First-principles data

Q: What does DFT-PBEsol give for Cd7S6Se (#160)?
A: The heat of formation is -0.63 eV atom⁻¹.

Q: What does PET-OMat-S (machine-learned potential) give for Sr2ZnAl (R3m)?
A: The heat of formation is -0.18 eV atom⁻¹.

Q: What does r2SCAN+SOC give for SrPd2SnP (#107)?
A: The heat of formation is -0.80 eV atom⁻¹.

Task: estimate the r2SCAN+SOC result for Pb2Sn2SeTe3 (R3m).
Answer: heat of formation -0.37 eV atom⁻¹

Task: estimate the BEEF-vdW result for Ti2Bi5Se12 (#12).
Answer: heat of formation -0.50 eV atom⁻¹

Task: estimate the r2SCAN-L result for Ta2Ru (#164).
Answer: heat of formation -0.29 eV atom⁻¹

Q: What does MACE-MPA-0 (machine-learned potential) give for LaYMn2Rh2P4 (C222)?
A: The heat of formation is -1.01 eV atom⁻¹.

Q: What does SG4 give for Rb2K2Sr3CaSb4 (#42) (remark: doubtful: it includes the strain energy of another functional's geometry)?
A: The heat of formation is -0.70 eV atom⁻¹.

Task: estimate the DFT-PBEsol result for CsY2TlS4 (#187).
Answer: heat of formation -1.71 eV atom⁻¹

Task: estimate the DFT (r2SCAN) result for Zr2P2S (#139).
Answer: heat of formation -1.12 eV atom⁻¹

Task: estimate the WC result for Ba2SrMg (#123).
Answer: heat of formation -0.03 eV atom⁻¹

Task: estimate the r2SCAN+D4 result for LaTeO3F (#2) (remark: doubtful: it includes the strain energy of another functional's geometry).
Answer: heat of formation -2.66 eV atom⁻¹